1. B1-phase Al0.75Sc0.25N with Hf occupying 12.5% of the cation sites and 4.17% of the cation sites vacant for charge compensation, relaxed lattice parameters and positions (zero stress), one Al28Sc12Hf6N48 SQS, no configurational averaging: r²SCAN (remark: not checked against measurements) cell length a 4.261 angstrom
2. amorphous In-Ga-Zn oxide (In:Ga:Zn = 1:1:4), O atom (bonded to 1 In, 1 Ga and 2 Zn at 1.89 to 2.38 Å), defect-free, quenched sample 3: r2SCAN with semicore states (remark: such values missed their lab check; a learned potential made the glass) electric quadrupole coupling constant C_Q of the O-17 nucleus 2.92 MHz
3. BCl3 adsorbed on silicon (100)-(2×1) with one OH and one H on every dimer, the OH groups lined up on the same side of the row, coverage 0.85 per nm², reacted: split into BOHCl2 (with OH from the surface, unbound) and Cl (on Si), 1 B-Cl bond opened: RPBE-D3//r2SCAN+rVV10 (remark: not checked against measurements; other products may be lower) reactive adsorption energy from the gas (negative if exothermic) -1.25 eV
4. CH2CHCCH adsorbed on the (110) facet of tetragonal-phase MoSi2 terminated by molybdenum and silicon: detailed balance with unit sticking on RPBE//rev-vdW-DF2 (remark: the same calculation in rev-vdW-DF2 missed its lab check on binding energies) log10(k_d/s⁻¹) for desorption at 200 °C -2.2, log10(k_d/s⁻¹) for desorption at 300 °C 1.7, log10(k_d/s⁻¹) for desorption at 400 °C 4.3
5. the gas-phase reaction Zr(OtBu)4 + H2O → Zr(OH)(OtBu)3 + tBuOH: transition-state theory on PBE0-D3(BJ) (remark: not checked against measurements; the saddle lies below the separated products; the reactants first form a complex; the barrier from the reactants' complex may be much higher) log10(k_obs/s⁻¹) under pseudo-first-order conditions, 100 Pa co-reactant, 200 °C 0.9, log10(k_obs/s⁻¹) under pseudo-first-order conditions, 100 Pa co-reactant, 300 °C 0.7, log10(k_obs/s⁻¹) under pseudo-first-order conditions, 100 Pa co-reactant, 400 °C 0.6
6. antipolar orthorhombic (Pbca) HfO2 doped with 3.12 cat.% Mg, charge-compensated by oxygen vacancies on 1.56% of the O sites, epitaxially strained to the (111) plane of the polar phase at +1% biaxial strain, in its own lowest-energy orientation, single Hf31MgO63 SQS: DFT-LDA (remark: not checked against measurements) energy above the polar Pca2_1 film -9.7 meV per formula unit
7. amorphous In-Zn mixed oxide with a molar In-to-Zn ratio of 1:1, In atom (neighbours O at 2.09, 2.14, 2.14, 2.18, 2.34 and 2.48 Å; nearest metal Zn at 2.98 Å), quenched, defect-free, sample ID 2: HSE06 ΔSCF on r2SCAN geometries (remark: not checked against measurements; a learned potential made the glass) In 3d BE shift vs. mean In BE of the defect-free film -0.26 eV
8. Cu at the Σ = 9 (114)[1-10] symmetric tilt grain boundary in bcc Mo, taking the place of molybdenum atoms, 2.37 solute atoms per square nanometre: PBEsol + Landauer transport (remark: the same calculation in r2SCAN missed its lab check on pure metals' clean boundaries; may not be converged) excess specific resistance relative to the clean boundary -0.042 fΩ m², RA product 0.798 fΩ m², mean electron reflection probability 50.3 %, Landauer–Büttiker conductance per unit area 0.6301 ×10¹⁵ S/m²
9. second transition state in the aqueous oxidation of the Si-H bond of Si(OSiH3)3-H (a cluster model of silicon's native oxide) by H2O2 with HF, 3 further explicit waters, etchant at 1 mol/L, its parts already together, multistep oxidation; at this point: H-O forms, Si-H breaks, O-O breaks and H transfer: B3LYP-D4/C-PCM interatomic distance r(Si-H) for the bond to the departing group 1.589 angstrom, unsigned wavenumber of the imaginary mode 670 cm^-1
10. monoclinic HfO2 (P21/c), complex of H in an interstitial position and a Sr atom occupying a Hf lattice site (H_i–Sr_Hf), total magnetic moment 1 μB for q = -2 and 0 μB for q = -3: HISS (remark: one charge is never the lowest (negative U); the pair isn't bound at some charges; this method missed its lab check) (2-/3-) defect level above the top of the valence band 3.43 eV, (2-/3-) defect level below the bottom of the conduction band 3.15 eV
11. monoclinic Ga2O3, complex of the O self-interstitial and a Si atom occupying a Ga lattice site (O_i–Si_Ga), charge 0, spin 1/2, on the Ga site with 4 O at a mean 1.84 Å, about C1 symmetry, nucleus: O with 1 Si at 1.70 Å, part of the defect and with the most spin: r2SCAN on HSE06 geometries (remark: this charge is never the stable one; in a test radical the isotropic part was over 25% off the all-electron value) ¹⁷O A_iso -80.9 MHz, b(¹⁷O) in A∥ = a + 2b -108 MHz
12. bare TiN(100), Al atom (bonded to 3 Cl, and to N of the surface) of intact adsorbed AlCl3, coverage 0.86 per nm²: r2SCAN ΔSCF on r2SCAN+rVV10 geometries (remark: its lab check passed, but had no case like this; its calibration, in a metal, may not carry over) aluminum 2p3/2 electron binding energy below the Fermi level after calibration against a single experimental peak 75.47 eV
13. amorphous TiO2 with 4.1 OH/nm², reaction O-H* + Ti(NMe2)4 → O-Ti(NMe2)3* + HNMe2 (Ti(NMe2)4 = tetrakis(dimethylamido)titanium) at a full inhibitor layer of butanethiol (bound by BuSH + OH* → C4H9S* + H2O; 2.7 per nm²), supercell area 1.46 nm², p_gas = 10 Pa: transition-state theory on HSE06-D3(BJ)//r2SCAN+rVV10 (remark: not checked against measurements; a lower path may exist; a surface atom is drawn up, over an unknown barrier; from a constrained structure, not a true saddle; one patch of a glass that a learned potential made; the separated products may be too high; the top may be a constrained point on the way into the layer; with estimated vibrations) base-10 logarithm of the per-site net rate in s⁻¹ at 150 °C, assuming no competing reactions -3.2, base-10 logarithm of the per-site net rate in s⁻¹ at 250 °C, assuming no competing reactions -4.0, base-10 logarithm of the per-site net rate in s⁻¹ at 350 °C, assuming no competing reactions -4.5
14. wurtzite ZnO (P63mc), Ge atom occupying a Zn lattice site (Ge_Zn), q = +2, n_def = 1 × 10²⁰ cm⁻³, no scattering by free carriers: PBEsol (partly with r2SCAN force constants) + T-matrix and Boltzmann transport (remark: the same calculation in r2SCAN missed its lab check on dopants that give free carriers; the defect's scattering is probably a little low; the longest shear waves are probably too slow) ⟨τ_ph-def⁻¹⟩ at 0.5 THz (IFC perturbation only) 0.015 ns⁻¹, ⟨τ_ph-def⁻¹⟩ at 1 THz (IFC perturbation only) 0.26 ns⁻¹
15. InGaZnO4 in a low-density amorphous state at 5.24 g/cm³, O atom (bonded to 1 Ga and 3 Zn; 3.51 Å from the defect) at interstitial H (charge +1; as a hydroxyl; nearest metals In at 2.6 Å, Zn at 2.7 Å, Zn at 2.7 Å, Zn at 2.7 Å and Ga at 3.3 Å): LAK on r2SCAN geometries (remark: such values missed their lab check; a learned potential made the glass) electric quadrupole coupling constant C_Q of the O-17 nucleus 1.38 MHz
16. clean (111) surface of copper, tetrakis(dimethylamido)titanium adsorbed, lateral cell area: 0.88 nm²: transition-state theory on optB88-vdW//r2SCAN+rVV10 (remark: not checked against measurements; crowded by its periodic images) activation energy of non-dissociative desorption at 250 °C (Arrhenius) 1.10 eV, log10 k_des (k_des in s⁻¹) for desorption of the intact molecule at 150 °C 8.5, log10 k_des (k_des in s⁻¹) for desorption of the intact molecule at 250 °C 11.0, log10 k_des (k_des in s⁻¹) for desorption of the intact molecule at 350 °C 12.7
17. wet-etch step in which aqueous H2PO4⁻ breaks the Si-O bond of the SiO2 cluster model SiF3-OSiH3, associative pathway, 3 additional explicit waters, etchant concentration 1 mol/L: ωB97M-V/C-PCM//B3LYP-D4 (remark: this method missed its lab check; no saddle was found, so a constrained structure stands in for it) G(TS1) − G(separated reactants) for Si–O formation at 25 °C 27.3 kJ/mol
18. surface decomposition of RuO4* to RuO3* + O* on the Al termination of RuAl(100): harmonic transition-state theory on optB88-vdW//rev-vdW-DF2 (remark: the same calculation in rev-vdW-DF2 missed its lab check on barriers; the surface itself rearranges; the barrier may be too low, as DFT didn't follow the whole path) log10 k_f(200 °C) in s⁻¹ 5.3, log10 k_f(300 °C) in s⁻¹ 6.7, log10 k_f(400 °C) in s⁻¹ 7.7
19. ferroelectric orthorhombic phase of HfO2 with 12.5% Ce on cation sites, the dopants in a cluster of adjacent sites, Hf28Ce4O64 simulation cell under stress-free conditions, homogeneous 180° switching with the roles of the ferroelectric and spacer layers reversed: r2SCAN+rVV10 (remark: another path to the same state is lower) V‡ per cation site 36.10 Å³, computed VBM–CBM gap (at the transition state) 2.44 eV
20. hydrogenated amorphous silicon nitride (SiN:H) with 20% H (modelled as Si44N62H26), one CO2 molecule, at one cell's lowest site, centred 2.61 Å from the nearest atom of the undisturbed glass, closest contact O to H 2.14 Å, at rest: r2SCAN+rVV10 (remark: the glass is a bond-switching model; for the intact gas, which may also react with the glass) harmonic vibrational frequency of the guest's 7th highest mode with the glass atoms frozen 60 cm^-1, harmonic vibrational frequency of the guest's 8th highest mode with the glass atoms frozen 60 cm^-1, harmonic vibrational frequency of the guest's 9th highest mode with the glass atoms frozen 50 cm^-1
21. wurtzite AlN (P63mc), N on Al's site, charge +1, spin 1/2, about Cs symmetry: r2SCAN on HSE06 geometries total spin-up minus spin-down population of the Al atoms 0.10 electrons, total spin-up minus spin-down population of the N atoms 0.90 electrons
22. dissociation of gaseous Si2HCl5⁻ into SiCl3 and SiHCl2⁻, parent molecule: pentachlorodisilane: ωB97M-V//ωB97X-D3(BJ) (remark: not checked against measurements) E_diss at 0 K 1.94 eV
23. amorphous SiO2 with 4.1 OH per nm², carrying the product of O-H* + Ru(C6H6)(chd) → O-Ru(C6H6)(chd·H)*, reaction Ru(C6H6)(chd·H)* + H2 → RuH(C6H6)* + chd·H2, 1.45 nm² cell, gas at 10 Pa: transition-state theory on rev-vdW-DF2//r2SCAN+rVV10 (remark: not checked against measurements; a lower path may exist; one patch of a glass that a learned potential made; the precursor's own reaction is doubtful; the reference surface relaxed to a lower form; the slab has a lower form) decadic logarithm of the rate coefficient in s⁻¹ for reaction out of the adsorbed state at 250 °C 1.3
24. 7 at.% F-doped silica glass (SiOF) modeled as Si36F8O68, reaction Si-F + HBr → Si-Br + HF of one molecule with one Si-F bond, at one 1.58 Å bond picked for a low transition state, with the attacked Si bonded to 1 F and 3 O, and the leaving F to 1 Si, in the product: r2SCAN+rVV10 (remark: the glass is a bond-switching model) Si–Br distance (attacked atom to the molecule's Br) 2.18 angstrom